Relaxed structures from a DFT study of interstitial Ga near the interface of amorphous SiO2 on amorphous InGaZnO4 (model 2)

They can include metastable forms and reference structures, such as a clean host or a free molecule. Learned potentials proposed many of the starting structures, and made any amorphous part.

A periodic cell (Ga21In20O150Si35Zn20, net moment 1 μB), relaxed in r2SCAN:
246
Lattice="11 0 0 0 11 0 0 0 26.7144" pbc="T T T"
In 0.032 9.037 0.063
Zn 9.018 1.104 0.239
O 7.006 1.459 0.201
In 8.576 5.964 0.207
O 3.499 9.05 0.156
O 7.194 4.034 0.482
Zn 10.708 3.473 0.627
O 6.698 6.953 0.637
O 6.804 9.576 0.97
O 9.76 10.491 1.014
Ga 2.56 10.525 1.137
O 9.709 7.703 1.203
Zn 2.655 7.556 1.268
Zn 6.081 0.39 1.511
O 3.974 6.226 1.646
O 4.239 0.01 1.842
O 9.494 2.374 1.766
Zn 2.33 2.53 1.759
O 1.429 9.164 1.819
O 0.995 4.041 2.019
O 9.087 5.285 2.136
O 1.607 0.831 2.168
In 8.515 9.192 2.291
Zn 10.699 6.536 2.422
Zn 10.547 0.72 2.471
In 7.857 3.416 2.549
In 5.72 6.647 2.582
O 3.594 3.329 2.884
O 1.497 6.818 2.927
O 6.553 1.848 3.192
In 2.848 5.219 3.182
O 7.475 7.601 3.424
Ga 4.513 10.204 3.506
O 8.915 10.799 3.546
O 6.723 5.021 3.619
Ga 1.601 8.569 3.661
O 3.502 8.696 3.701
O 6.336 10.168 3.736
In 0.046 3.615 3.832
Ga 8.473 5.923 3.889
Zn 4.782 2.346 4.003
O 0.13 1.627 4.243
Zn 1.886 0.816 4.305
O 9.096 4.04 4.406
O 4.427 6.232 4.403
O 10.055 6.723 4.421
O 3.832 0.599 4.509
Ga 7.329 0.633 4.463
O 0.89 10 4.628
O 1.556 4.63 5.065
Zn 6.875 8.644 5.111
Zn 10.061 0.085 5.165
Ga 5.705 5.114 5.326
Ga 3.698 7.681 5.459
O 1.775 7.763 5.548
O 8.609 1.35 5.639
O 4.553 3.599 5.564
O 5.011 8.997 5.939
Ga 2.756 3.596 6.133
In 0.234 6.318 6.142
O 6.646 6.721 6.093
O 8.288 9.562 6.088
O 6.163 0.955 6.197
O 2.326 1.783 6.275
In 9.022 3.244 6.434
O 7.01 4.214 6.412
In 4.288 0.059 6.526
Ga 1.067 9.47 6.479
O 10.96 10.964 6.942
O 3.982 6.646 7.028
O 9.526 5.303 7.123
Zn 7.851 0.387 7.297
Zn 6.132 2.673 7.276
Ga 7.71 5.788 7.324
O 2.674 9.868 7.268
Ga 0.869 1.476 7.431
O 10.876 3.019 7.435
O 10.85 8.304 7.447
Zn 5.561 7.744 7.483
Ga 9.028 8.829 7.574
O 2.811 4.098 7.89
O 8.026 2.26 8.134
O 1.063 6.083 8.2
Ga 2.967 5.936 8.367
O 8.171 7.399 8.355
O 4.415 0.615 8.583
Zn 0.005 4.492 8.705
O 8.361 10.122 8.779
Zn 3.331 2.493 8.871
O 5.396 3.05 9.013
O 5.407 8.743 9.042
O 1.657 1.422 9.098
O 7.174 5.235 9.071
Ga 0.653 7.806 9.234
In 3.523 9.709 9.181
O 2.569 7.739 9.554
Ga 8.588 2.694 9.816
O 4.151 5.739 9.82
Ga 8.696 6.168 9.816
Ga 5.64 4.634 9.928
O 0.5 9.567 10.035
Zn 9.831 10.564 10.007
O 9.949 1.499 10.17
O 9.475 4.378 10.162
O 10.312 7.062 10.236
In 7.022 8.945 10.296
In 5.257 1.328 10.44
Ga 0.68 1.989 10.526
O 1.028 3.812 10.834
O 3.671 2.635 10.851
O 7.346 2.153 11.108
Ga 3.687 7.085 11.128
O 3.491 10.603 11.064
O 7.872 7.121 11.184
O 6.094 10.616 11.33
O 8.733 9.74 11.519
Ga 2.729 3.92 11.657
In 1.563 10.119 11.744
O 5.895 4.738 11.763
Zn 10.565 4.675 11.919
O 5.294 7.861 11.865
O 0.898 1.103 12.11
O 2.968 5.692 12.238
In 9.656 7.948 12.244
O 2.703 8.276 12.285
In 7.655 0.405 12.428
Zn 6.919 3.388 12.677
In 6.684 6.416 12.774
In 4.404 9.651 12.756
O 10.771 6.301 12.859
Zn 1.459 7.05 13.165
O 0.297 9.069 13.31
O 2.601 3.421 13.433
O 6.204 1.825 13.496
O 8.074 4.735 13.549
O 10.339 3.462 13.622
O 8.163 7.589 13.84
O 2.436 10.505 13.808
O 8.978 0.732 13.877
In 0.961 2.106 13.899
O 5.594 10.466 14.218
In 3.474 5.089 14.253
O 5.285 6.23 14.424
Si 1.134 9.863 14.49
Si 9.174 4.099 14.586
Si 5.625 0.986 14.765
O 0.169 0.077 15.02
O 2.172 6.505 15.082
O 4.17 1.549 15.232
Si 9.527 10.992 15.167
Si 8.169 8.115 15.367
O 8.974 9.501 15.365
O 8.303 3.044 15.465
O 4.027 8.245 15.629
O 1.653 2.486 15.747
Si 5.304 7.25 15.717
O 9.862 5.022 15.758
O 6.605 8.161 15.817
O 1.435 8.92 15.764
O 6.6 1.156 16.069
Si 3.183 2.429 16.134
Si 2.52 7.77 16.051
O 3.901 4 16.16
O 9.193 0.797 16.523
Si 7.985 1.866 16.517
O 8.862 7.238 16.519
O 5.105 6.239 16.973
Si 9.41 5.841 17.082
Si 4.663 4.76 17.434
O 2.545 7.507 17.634
O 3.202 1.974 17.675
O 5.929 3.917 17.897
O 8.265 5.072 17.935
O 7.968 2.428 18.036
O 10.578 6.178 18.157
O 0.78 0.788 18.384
Si 7.413 3.848 18.542
O 3.643 4.841 18.661
Si 2.042 1.784 18.773
Si 2.58 7.923 19.194
O 9.889 9.778 19.228
O 1.407 3.19 19.259
O 2.998 9.461 19.447
Si 10.875 0.061 19.53
Si 10.867 6.551 19.711
O 1.137 7.539 19.793
O 2.906 1.092 19.963
O 3.651 7.054 20.02
O 7.384 3.908 20.162
Si 3.797 5.462 20.155
O 9.939 1.151 20.306
O 9.693 7.431 20.432
O 0.129 5.15 20.51
Si 2.567 10.614 20.511
Si 9.302 9 20.572
O 0.968 10.522 20.613
Si 1.264 3.991 20.659
O 5.254 5.26 20.759
O 7.706 9.056 20.929
O 2.657 4.744 21.038
Si 6.49 4.467 21.391
Si 9.387 0.612 21.741
O 7.76 0.563 21.809
O 0.993 2.865 21.789
O 9.819 10.002 21.802
O 3.203 10.488 21.963
Si 7.244 10.04 22.168
O 5.876 3.272 22.283
O 7.31 5.51 22.31
O 5.658 9.85 22.292
O 10.016 1.532 22.906
Si 4.415 10.596 22.998
Si 0.449 2.253 23.174
O 4.931 1.077 23.359
O 9.624 5.032 23.41
O 8.833 7.488 23.353
Si 8.316 5.966 23.481
Si 5.309 2.61 23.628
O 7.862 9.811 23.662
O 1.353 1.196 24.025
O 3.924 3.291 24.187
O 0.441 3.471 24.222
O 0.945 6.006 24.282
Si 8.887 8.769 24.366
O 3.882 9.911 24.351
Si 10.786 4.895 24.511
O 6.459 2.833 24.768
O 3.222 7.35 24.822
O 10.336 9.219 24.83
O 7.636 5.793 24.95
Ga 5.675 5.779 25.339
Si 2.056 6.362 25.408
Si 3.97 8.693 25.389
O 5.574 8.345 25.467
Si 1.187 1.239 25.657
Si 3.443 3.477 25.726
O 8.139 8.338 25.768
O 2.718 4.92 25.904
O 10.225 4.903 26.049
O 10.761 1.799 26.184
O 2.346 2.339 26.248
O 1.54 10.789 26.273
Si 6.368 2.884 26.404
O 1.304 7.144 26.598
Si 6.748 8.409 26.58
O 4.74 3.103 26.674

A periodic cell (Ga21In20O150Si35Zn20, charge +3), relaxed in r2SCAN:
246
Lattice="11 0 0 0 11 0 0 0 26.7144" pbc="T T T"
Ga 5.792 5.555 0.012
In 0.099 9.105 0.048
Zn 9.062 1.163 0.217
O 6.967 1.547 0.184
In 8.808 6.259 0.238
O 3.475 8.987 0.162
O 6.993 4.112 0.521
Zn 10.704 3.529 0.695
O 6.838 7.007 0.835
O 6.811 9.61 1.001
O 9.771 10.54 0.977
Zn 2.754 7.432 1.138
Ga 2.602 10.516 1.14
O 4.452 6.166 1.201
O 9.86 7.795 1.324
Zn 6.138 0.451 1.552
O 9.444 2.417 1.748
Zn 2.354 2.55 1.698
O 4.282 0.035 1.811
O 1.45 9.177 1.822
O 1.652 0.862 2.147
O 1.009 4.06 2.097
O 9.121 5.328 2.1
In 8.569 9.273 2.314
Zn 10.586 0.753 2.449
Zn 10.898 6.511 2.416
O 3.746 3.39 2.641
In 7.861 3.481 2.589
O 1.791 6.773 2.755
In 5.75 6.847 2.771
O 6.573 1.894 3.19
In 2.864 5.086 3.331
O 7.591 7.684 3.492
Ga 4.578 10.248 3.49
O 8.964 10.877 3.538
O 6.77 5.119 3.616
Ga 1.74 8.567 3.602
O 3.668 8.665 3.575
O 6.402 10.228 3.723
Zn 4.764 2.368 3.932
In 0.027 3.605 3.886
Ga 8.573 5.968 3.861
O 0.158 1.622 4.218
Zn 1.915 0.816 4.304
O 4.427 6.259 4.313
O 10.245 6.648 4.325
O 9.086 4.061 4.388
O 3.875 0.626 4.492
Ga 7.351 0.704 4.499
O 1.014 9.995 4.592
O 1.571 4.603 5.058
Zn 10.072 0.099 5.173
Zn 6.938 8.721 5.171
Ga 5.726 5.115 5.322
O 4.447 3.709 5.367
O 1.839 7.726 5.424
Ga 3.739 7.711 5.461
O 8.652 1.408 5.65
O 5.053 9.018 5.892
O 6.632 6.729 6.054
O 8.403 9.594 6.065
O 6.208 0.975 6.199
Ga 2.758 3.594 6.184
In 0.251 6.354 6.187
O 2.349 1.786 6.254
O 6.97 4.194 6.409
Ga 1.118 9.502 6.444
In 4.325 0.086 6.533
In 9.05 3.294 6.478
O 9.491 5.359 6.944
O 0.015 10.987 6.895
O 4.024 6.62 6.966
O 2.746 9.815 7.218
Zn 7.946 0.411 7.33
Ga 7.708 5.812 7.295
Ga 0.882 1.506 7.429
Zn 6.232 2.639 7.37
O 10.953 3.097 7.403
O 10.913 8.311 7.383
Zn 5.583 7.742 7.485
Ga 9.08 8.839 7.588
O 2.867 4.12 7.912
O 8.093 2.281 8.152
O 1.09 6.064 8.166
O 8.198 7.399 8.301
Ga 3.011 5.988 8.366
O 4.439 0.629 8.574
O 8.413 10.127 8.767
Zn 3.375 2.494 8.889
Zn 0.219 4.416 8.863
O 5.424 3.051 9.04
O 7.221 5.228 9.028
O 5.444 8.779 9.002
O 1.695 1.435 9.068
Ga 0.69 7.83 9.23
In 3.548 9.721 9.184
O 2.597 7.728 9.488
O 4.236 5.794 9.778
Ga 8.732 6.162 9.797
Ga 8.631 2.685 9.866
Ga 5.694 4.652 9.926
O 0.537 9.59 10
O 10.011 1.493 10.11
O 9.515 4.377 10.149
Zn 9.828 10.555 10.071
O 10.323 7.093 10.176
In 6.998 8.917 10.354
In 5.277 1.339 10.487
Ga 0.733 1.951 10.531
O 1.053 3.809 10.761
O 3.67 2.619 10.854
O 7.376 2.128 11.121
Ga 3.747 7.065 11.143
O 3.502 10.596 11.059
O 7.893 7.094 11.163
O 6.092 10.616 11.32
O 8.717 9.723 11.528
Ga 2.741 3.91 11.665
O 5.942 4.733 11.741
In 1.578 10.101 11.746
O 5.345 7.883 11.846
Zn 10.56 4.638 11.944
O 0.927 1.093 12.113
O 3.027 5.668 12.222
O 2.731 8.251 12.242
In 9.664 7.936 12.253
In 7.595 0.357 12.517
Zn 6.955 3.382 12.687
O 10.815 6.3 12.789
In 6.716 6.398 12.79
In 4.395 9.64 12.792
Zn 1.493 7.034 13.171
O 0.318 9.053 13.281
O 2.556 3.419 13.422
O 6.161 1.857 13.491
O 8.112 4.744 13.511
O 10.353 3.466 13.616
O 9.013 0.766 13.845
O 8.182 7.589 13.826
O 2.457 10.458 13.795
In 0.943 2.086 13.923
O 5.676 10.488 14.167
In 3.473 5.046 14.284
O 5.279 6.208 14.394
Si 1.139 9.84 14.484
Si 9.186 4.112 14.585
Si 5.628 1 14.776
O 0.176 0.065 14.991
O 2.179 6.491 15.062
Si 9.528 0.017 15.153
O 4.152 1.483 15.249
O 8.932 9.541 15.316
O 8.297 3.06 15.442
Si 8.173 8.129 15.356
O 4.029 8.227 15.599
O 9.863 5.045 15.743
Si 5.3 7.221 15.701
O 1.427 8.894 15.748
O 1.657 2.459 15.754
O 6.606 8.127 15.792
Si 2.524 7.754 16.046
O 6.613 1.182 16.064
Si 3.18 2.377 16.165
O 3.915 3.941 16.161
O 9.207 0.831 16.504
Si 7.995 1.899 16.521
O 8.91 7.283 16.498
O 5.082 6.202 16.942
Si 9.4 5.865 17.069
Si 4.64 4.735 17.443
O 2.545 7.502 17.626
O 3.18 1.921 17.703
O 8.206 5.122 17.873
O 7.983 2.479 18.032
O 5.897 3.914 17.965
O 10.55 6.157 18.169
O 0.75 0.746 18.421
Si 7.41 3.895 18.546
O 3.571 4.835 18.626
Si 2.017 1.742 18.803
Si 2.559 7.902 19.192
O 1.372 3.152 19.264
O 9.852 9.748 19.267
O 2.965 9.441 19.46
Si 10.846 0.025 19.567
Si 10.841 6.526 19.722
O 1.117 7.506 19.787
O 2.867 1.062 20.014
O 3.629 7.031 20.019
Si 3.74 5.435 20.127
O 7.434 4.006 20.173
O 9.907 1.104 20.364
O 0.082 5.122 20.524
O 9.679 7.394 20.475
Si 2.53 10.574 20.539
Si 1.223 3.971 20.647
Si 9.281 8.957 20.601
O 5.195 5.182 20.712
O 0.933 10.481 20.658
O 2.61 4.725 21.031
O 7.688 8.992 20.983
Si 6.422 4.418 21.367
Si 9.369 0.553 21.793
O 0.942 2.861 21.798
O 7.744 0.501 21.906
O 9.789 9.938 21.861
O 3.164 10.413 22
O 5.858 3.107 22.135
Si 7.231 9.972 22.214
O 5.645 9.803 22.332
O 7.017 5.411 22.502
O 9.997 1.474 22.967
Si 4.391 10.543 23.003
Si 0.394 2.267 23.174
O 4.855 1.035 23.397
Si 5.28 2.562 23.509
O 8.6 7.277 23.602
O 7.828 9.705 23.732
O 9.194 4.858 23.776
Si 7.893 5.829 23.765
O 1.359 1.271 24.043
O 3.918 3.338 24.032
O 0.32 3.515 24.202
O 0.701 6.066 24.236
Si 8.846 8.659 24.413
O 3.939 9.881 24.405
Si 10.602 4.893 24.538
O 6.426 2.798 24.681
O 3.15 7.357 24.751
O 10.323 9.054 24.84
O 7.116 5.754 25.238
Si 1.912 6.42 25.263
Si 3.963 8.631 25.383
Si 3.374 3.576 25.522
O 5.538 8.195 25.599
Si 1.242 1.284 25.662
O 2.626 4.985 25.708
O 8.168 8.286 25.903
O 10.225 4.959 26.147
O 2.457 2.376 26.203
O 10.853 1.867 26.264
Si 6.34 2.913 26.289
O 1.584 10.823 26.271
O 4.772 3.591 26.451
O 1.277 7.152 26.556
Si 6.734 8.424 26.638

A periodic cell (Ga21In20O150Si35Zn20, charge +2, net moment 1 μB), relaxed in r2SCAN:
246
Lattice="11 0 0 0 11 0 0 0 26.7144" pbc="T T T"
O 3.511 9.049 0.145
In 0.115 9.088 0.062
Zn 8.985 1.078 0.207
O 6.97 1.39 0.225
In 8.879 6.242 0.16
O 6.885 4.013 0.405
Zn 10.669 3.452 0.609
O 6.733 6.884 0.64
O 6.825 9.494 1.028
O 9.77 10.499 1.016
Ga 2.592 10.545 1.132
Zn 2.708 7.551 1.238
O 9.85 7.766 1.292
Zn 6.128 0.335 1.62
O 4.1 6.246 1.616
O 9.411 2.388 1.705
Zn 2.289 2.57 1.717
O 1.474 9.181 1.824
O 4.256 0.009 1.859
O 0.931 4.082 2.014
O 1.615 0.859 2.147
O 9.042 5.325 2.052
In 8.574 9.237 2.323
Zn 10.545 0.767 2.449
Zn 10.808 6.46 2.434
In 7.846 3.467 2.546
In 5.744 6.756 2.683
O 3.577 3.347 2.835
O 1.604 6.827 2.889
O 6.555 1.913 3.215
In 2.923 5.24 3.186
O 7.529 7.652 3.435
Ga 4.516 10.232 3.539
O 8.922 10.862 3.547
O 6.751 5.079 3.62
Ga 1.641 8.584 3.652
O 3.544 8.702 3.704
O 6.354 10.241 3.701
In 0.079 3.642 3.866
Ga 8.517 5.942 3.857
Zn 4.76 2.378 3.986
O 0.131 1.651 4.207
Zn 1.89 0.841 4.299
O 9.111 4.06 4.356
O 4.45 6.274 4.404
O 10.134 6.689 4.356
O 3.841 0.632 4.525
Ga 7.334 0.702 4.495
O 0.919 10.019 4.612
O 1.571 4.667 5.053
Zn 6.909 8.7 5.138
Zn 10.067 0.111 5.166
Ga 5.717 5.138 5.338
O 4.525 3.659 5.507
Ga 3.709 7.725 5.477
O 1.784 7.774 5.524
O 8.639 1.406 5.648
O 5.047 9.039 5.914
Ga 2.756 3.637 6.144
O 6.649 6.755 6.072
O 8.353 9.591 6.062
O 6.196 0.982 6.197
O 2.311 1.831 6.242
In 0.24 6.355 6.167
In 9.043 3.303 6.445
O 7.008 4.233 6.401
In 4.318 0.089 6.54
Ga 1.085 9.507 6.47
O 10.986 0.003 6.918
O 9.508 5.362 6.996
O 4.002 6.676 7.015
O 2.711 9.864 7.239
Zn 7.912 0.433 7.321
Zn 6.187 2.688 7.31
Ga 7.72 5.83 7.305
Ga 0.87 1.524 7.421
O 10.91 3.092 7.426
O 10.87 8.332 7.42
Zn 5.583 7.77 7.484
Ga 9.046 8.857 7.58
O 2.821 4.142 7.895
O 8.058 2.303 8.136
O 1.066 6.096 8.188
O 8.183 7.42 8.331
Ga 2.982 5.995 8.371
O 4.423 0.643 8.578
Zn 0.169 4.448 8.829
O 8.378 10.149 8.766
Zn 3.352 2.525 8.868
O 5.403 3.076 9.011
O 7.2 5.248 9.039
O 5.421 8.789 9.019
O 1.678 1.453 9.069
Ga 0.66 7.837 9.232
In 3.527 9.733 9.183
O 2.575 7.751 9.521
Ga 8.608 2.708 9.836
O 4.194 5.788 9.795
Ga 8.712 6.179 9.808
Ga 5.668 4.664 9.917
O 0.511 9.599 10.012
Zn 9.816 10.573 10.043
O 9.978 1.511 10.128
O 9.493 4.394 10.155
O 10.309 7.099 10.209
In 6.995 8.941 10.335
In 5.268 1.357 10.453
Ga 0.707 1.972 10.52
O 3.668 2.645 10.84
O 1.032 3.826 10.767
O 7.356 2.152 11.104
Ga 3.713 7.088 11.136
O 3.482 10.611 11.059
O 7.873 7.116 11.172
O 6.08 10.636 11.316
O 8.709 9.74 11.52
Ga 2.727 3.927 11.649
O 5.92 4.747 11.74
In 1.559 10.115 11.746
Zn 10.548 4.656 11.936
O 5.317 7.89 11.85
O 0.908 1.108 12.104
O 2.995 5.687 12.222
In 9.649 7.95 12.251
O 2.71 8.27 12.26
In 7.607 0.39 12.477
Zn 6.933 3.396 12.676
O 10.785 6.305 12.816
In 6.691 6.414 12.783
In 4.385 9.658 12.774
Zn 1.469 7.043 13.159
O 0.298 9.068 13.288
O 2.554 3.427 13.411
O 6.178 1.854 13.489
O 8.085 4.744 13.53
O 10.335 3.469 13.614
O 8.166 7.589 13.83
O 2.438 10.483 13.799
O 8.993 0.744 13.853
In 0.937 2.097 13.91
O 5.63 10.49 14.18
In 3.46 5.062 14.266
O 5.268 6.218 14.402
Si 1.128 9.851 14.485
Si 9.17 4.108 14.588
Si 5.617 1.005 14.766
O 0.166 0.073 15.002
O 2.159 6.495 15.05
Si 9.52 0 15.156
O 4.151 1.531 15.227
O 8.953 9.514 15.336
O 8.294 3.046 15.449
Si 8.159 8.12 15.361
O 4.012 8.229 15.611
O 1.645 2.483 15.743
Si 5.29 7.233 15.705
O 9.849 5.034 15.754
O 6.589 8.15 15.789
O 1.419 8.902 15.751
Si 2.505 7.75 16.037
O 6.596 1.172 16.062
Si 3.17 2.407 16.147
O 3.89 3.977 16.164
O 9.188 0.807 16.509
Si 7.983 1.879 16.518
O 8.859 7.253 16.512
O 5.093 6.218 16.954
Si 9.388 5.849 17.082
Si 4.652 4.745 17.438
O 2.521 7.459 17.612
O 3.177 1.934 17.68
O 5.913 3.899 17.906
O 8.227 5.088 17.919
O 7.974 2.444 18.035
O 10.549 6.169 18.165
O 0.739 0.773 18.391
Si 7.401 3.857 18.545
O 3.633 4.829 18.664
Si 2.013 1.758 18.779
O 1.393 3.175 19.249
Si 2.554 7.896 19.168
O 9.84 9.758 19.246
O 2.949 9.445 19.384
Si 10.835 0.039 19.533
Si 10.845 6.533 19.719
O 1.119 7.515 19.784
O 2.865 1.061 19.977
O 3.634 7.048 20.006
O 7.373 3.931 20.169
Si 3.776 5.458 20.156
O 9.899 1.123 20.322
O 0.103 5.129 20.515
O 9.683 7.409 20.464
Si 2.526 10.567 20.481
Si 1.247 3.978 20.644
Si 9.28 8.975 20.594
O 0.929 10.485 20.609
O 5.226 5.26 20.784
O 2.633 4.735 21.035
O 7.69 9.009 20.984
Si 6.445 4.434 21.396
Si 9.356 0.588 21.756
O 0.974 2.846 21.775
O 9.792 9.977 21.834
O 7.731 0.524 21.866
O 3.175 10.369 21.923
O 5.821 3.199 22.233
Si 7.231 9.997 22.213
O 5.65 9.806 22.349
O 7.225 5.417 22.422
O 9.979 1.528 22.912
Si 4.359 10.531 22.974
Si 0.422 2.232 23.147
O 4.788 1.043 23.325
O 8.762 7.404 23.445
O 9.572 4.99 23.476
Si 5.221 2.558 23.563
Si 8.235 5.885 23.564
O 7.852 9.763 23.723
O 1.305 1.156 24.005
O 3.874 3.309 24.143
O 0.446 3.448 24.211
O 0.972 5.985 24.266
O 3.843 9.856 24.342
Si 8.893 8.723 24.384
Si 10.809 4.878 24.487
O 6.362 2.72 24.738
O 3.296 7.277 24.854
O 10.347 9.144 24.852
O 7.621 5.713 25.091
Si 2.082 6.338 25.398
Si 3.995 8.656 25.382
O 5.605 8.348 25.487
Si 1.119 1.214 25.626
Si 3.356 3.422 25.669
O 8.191 8.272 25.843
O 2.747 4.903 25.922
O 10.292 4.92 26.051
Ga 6.036 5.499 26.146
O 10.69 1.767 26.155
O 2.222 2.35 26.217
O 1.523 10.787 26.279
Si 6.222 2.711 26.358
O 4.607 2.923 26.624
O 1.329 7.133 26.588
Si 6.754 8.388 26.588

A periodic cell (Ga21In20O150Si35Zn20, charge +3), relaxed in r2SCAN:
246
Lattice="11 0 0 0 11 0 0 0 26.7144" pbc="T T T"
In 0.035 9.114 0.084
Zn 9.163 1.425 0.22
O 3.55 8.943 0.175
In 8.457 6.14 0.446
Zn 6.078 0.623 0.571
Zn 10.899 3.704 0.704
O 6.808 9.782 0.671
O 6.942 4.293 0.795
O 6.475 7.153 0.949
O 9.777 10.707 0.914
Ga 2.677 10.507 1.066
Zn 2.651 7.44 1.185
O 9.721 7.921 1.353
O 4.427 0.265 1.489
Ga 5.203 4.621 1.521
Zn 2.483 2.543 1.635
O 4.061 6.095 1.752
O 1.5 9.22 1.805
O 9.649 2.663 1.899
O 1.803 0.867 2.162
O 1.225 4.054 2.169
In 8.439 9.479 2.185
Zn 10.688 0.782 2.415
O 3.999 3.455 2.368
O 9.055 5.528 2.353
Zn 10.745 6.868 2.6
In 7.929 3.625 2.689
O 1.659 6.875 2.913
In 5.508 7.288 2.852
O 6.256 5.02 3.226
Ga 4.762 10.502 3.171
O 6.674 2.103 3.348
O 3.912 8.844 3.257
In 2.849 5.169 3.401
O 7.519 7.885 3.374
O 9.041 10.983 3.486
Ga 1.955 8.627 3.594
O 6.501 10.334 3.68
In 10.926 3.6 3.762
Zn 4.835 2.42 3.87
Ga 8.477 6.286 4.086
O 0.231 1.643 4.219
Zn 1.989 0.84 4.268
O 3.973 0.675 4.37
Ga 7.455 0.81 4.434
O 9.073 4.197 4.523
O 4.411 6.455 4.507
O 10.167 6.917 4.516
O 1.19 10.005 4.572
O 4.153 3.872 5.022
Zn 10.112 0.106 5.149
O 1.43 4.648 5.079
Ga 5.688 5.093 5.08
Zn 7.016 8.86 5.079
O 7.144 6.465 5.43
O 1.994 7.77 5.53
O 8.719 1.443 5.671
Ga 3.837 7.723 5.794
O 5.224 8.992 5.989
O 8.491 9.7 5.993
Ga 2.654 3.617 6.135
O 6.25 0.997 6.213
O 2.423 1.775 6.244
In 0.255 6.326 6.199
O 6.721 4.202 6.384
Ga 1.181 9.463 6.401
In 4.383 0.103 6.466
In 9.119 3.299 6.51
O 0.092 10.955 6.853
Ga 7.651 5.766 7.144
O 9.486 5.328 7.166
O 4.337 6.681 7.222
O 2.836 9.792 7.17
Zn 7.974 0.409 7.296
O 10.901 8.295 7.345
Ga 0.937 1.471 7.402
Zn 6.244 2.616 7.41
O 0.035 3.081 7.41
Ga 9.047 8.819 7.507
Zn 5.843 7.946 7.665
O 2.994 4.147 7.833
O 7.766 7.527 7.882
O 8.113 2.312 8.15
O 1.147 6.044 8.159
Ga 3.083 5.995 8.402
O 4.445 0.656 8.546
O 8.417 10.089 8.727
Zn 3.399 2.508 8.834
Zn 0.175 4.432 8.851
O 7.178 5.292 8.956
O 1.733 1.389 9.051
O 5.475 3.032 9.101
Ga 0.662 7.802 9.177
O 5.348 8.84 9.215
In 3.484 9.787 9.184
O 2.574 7.736 9.487
Ga 8.66 6.03 9.816
Ga 8.627 2.619 9.889
Ga 5.7 4.656 9.927
O 4.189 5.737 9.884
O 10.087 7.183 9.87
O 0.496 9.526 10.038
Zn 9.803 10.518 10.032
O 10.032 1.454 10.066
O 9.464 4.325 10.205
In 5.212 1.324 10.511
Ga 0.755 1.938 10.493
In 6.921 8.924 10.502
O 1.029 3.807 10.723
O 3.62 2.642 10.815
O 7.859 7.056 11.149
O 3.467 10.651 11.069
O 7.385 2.091 11.156
Ga 3.75 7.092 11.171
O 6.034 10.645 11.433
O 8.67 9.733 11.537
Ga 2.721 3.954 11.63
O 5.988 4.724 11.734
In 1.552 10.102 11.749
O 5.349 7.881 11.937
Zn 10.537 4.575 11.963
O 0.889 1.089 12.092
In 9.631 7.955 12.195
O 2.738 8.29 12.242
O 2.996 5.696 12.252
O 10.859 6.349 12.511
In 7.569 0.386 12.57
Zn 6.955 3.368 12.704
In 6.713 6.371 12.828
In 4.365 9.677 12.825
Zn 1.485 7.046 13.149
O 0.306 9.031 13.287
O 2.537 3.41 13.379
O 6.128 1.876 13.538
O 8.117 4.726 13.534
O 10.371 3.486 13.639
O 8.216 7.548 13.813
O 2.423 10.484 13.8
O 9.023 0.772 13.853
In 0.954 2.063 13.904
O 5.612 10.507 14.234
In 3.428 5.02 14.294
O 5.261 6.141 14.412
Si 1.119 9.834 14.487
Si 9.187 4.098 14.614
Si 5.585 1.021 14.824
O 0.16 0.052 15.003
O 2.12 6.484 15.025
Si 9.516 0.001 15.159
O 4.12 1.523 15.312
Si 8.166 8.107 15.339
O 8.907 9.526 15.28
O 8.316 3.023 15.448
O 4.003 8.182 15.571
O 1.611 2.48 15.742
Si 5.281 7.185 15.693
O 6.587 8.096 15.73
O 1.419 8.89 15.748
O 9.842 5.049 15.767
Si 2.494 7.727 16.024
O 6.593 1.182 16.092
Si 3.117 2.403 16.211
O 3.824 3.978 16.2
O 9.183 0.785 16.52
Si 7.991 1.871 16.532
O 8.883 7.282 16.508
O 5.077 6.205 16.964
Si 9.356 5.862 17.096
Si 4.614 4.741 17.463
O 2.509 7.441 17.595
O 3.088 1.961 17.747
O 5.867 3.858 17.887
O 8.144 5.109 17.861
O 7.99 2.46 18.033
O 10.478 6.15 18.22
O 0.647 0.859 18.512
Si 7.362 3.86 18.513
O 3.607 4.852 18.694
Si 1.956 1.798 18.886
Si 2.509 7.927 19.142
O 2.88 9.486 19.327
O 9.77 9.831 19.33
O 1.376 3.225 19.367
Si 10.776 0.09 19.655
O 1.069 7.558 19.748
Si 10.801 6.569 19.757
O 3.592 7.105 20
O 2.819 1.067 20.057
O 7.332 3.925 20.13
Si 3.757 5.521 20.171
O 9.869 1.134 20.532
O 9.647 7.448 20.508
Si 2.49 10.548 20.497
O 0.088 5.199 20.593
Si 1.236 4.06 20.741
O 5.234 5.346 20.749
Si 9.248 9.01 20.666
O 0.897 10.475 20.665
O 7.658 9.057 21.05
O 2.634 4.816 21.09
Si 6.325 4.33 21.323
O 0.945 2.969 21.906
O 5.548 3.058 21.948
O 9.805 9.931 21.946
O 3.163 10.238 21.91
Si 9.403 0.548 21.979
O 7.79 0.477 22.209
Si 7.227 9.938 22.362
O 7.078 5.08 22.533
O 5.639 9.881 22.483
Si 4.279 10.549 23.004
O 10.086 1.486 23.113
O 4.529 1.1 23.313
Si 0.473 2.317 23.284
Si 5.067 2.595 23.404
O 9.442 4.604 23.598
Si 8.037 5.377 23.754
O 8.527 6.913 23.764
O 7.813 9.408 23.794
O 3.804 3.481 24
O 1.455 1.288 24.09
O 0.695 6.07 24.282
O 0.507 3.511 24.395
O 3.788 9.931 24.415
O 6.25 2.781 24.491
Si 8.772 8.336 24.504
Si 10.664 4.857 24.615
O 3.081 7.39 24.729
O 10.224 8.803 24.925
O 7.405 4.891 25.235
Si 1.885 6.462 25.309
Si 3.932 8.639 25.34
O 5.519 8.271 25.398
Si 3.442 3.714 25.54
Si 1.371 1.352 25.71
O 2.588 5.047 25.832
Si 6.612 3.498 25.943
O 8.026 7.936 25.953
O 2.626 2.419 26.232
O 10.116 5.001 26.179
O 1.626 10.855 26.271
O 0.036 1.971 26.409
O 4.897 3.817 26.376
O 7.254 1.999 26.615
O 1.238 7.205 26.589
Si 6.577 8.371 26.592
